Simulation summary

Formula & Theory & Interfacial energy σ [J/m2] \\
\hline
Ru2Si contact to AlGaSb2(110) & r²SCAN & 0.83 \\
W on ZnO(0001) & r²SCAN & -0.07 \\
V on AlGaN2(0001) & r²SCAN & -1.00 \\
YB12 on ZnO(10-10) & r²SCAN & -0.41 \\
Gd contact to AlGaSb2(001) & r²SCAN & -2.37 \\
VPt2 contact to InAlAs2(001) & r²SCAN & 0.64 \\
Rh on GaP(001) & r²SCAN & -1.00 \\
NiSi2 on Si(001), with segregated Al & r²SCAN & 0.31 \\
ScSn2 on AlGaAs2(001) & r²SCAN & 0.04 \\
Mo2C contact to InAlP2(110) & r²SCAN & 1.56 \\
Ti3Ga contact to GaN(0001) & r²SCAN & -2.95 \\
Mg contact to α-Ga2O3(0001) & r²SCAN & -5.17 \\
Zr3Si2 on Si(001), with segregated S & r²SCAN & 0.47 \\
La4Rh3 contact to c-BN(110) & r²SCAN & 2.59 \\
RhSi on N-terminated diamond(001) & r²SCAN & 3.48 \\
Ru2Si contact to Si(110), with segregated H & r²SCAN & -0.18 \\
Sb contact to InAlAs2(001) & r²SCAN & 0.48 \\
ZrSi2 contact to In2AsP(110) & r²SCAN & -0.19 \\
YGa2 on β-Ga2O3(001) & r²SCAN & -0.90 \\
Ru2Si contact to Si(001), with segregated Ga & r²SCAN & -0.19 \\
ZrB2 on InAlAs2(001) & r²SCAN & 1.99 \\
AuPb3 on β-Ga2O3(001) & r²SCAN & 1.38 \\
Hf2Ga3 contact to Si(001) & r²SCAN & 0.86 \\
TaNi2 on AlN(0001) & r²SCAN & 2.37 \\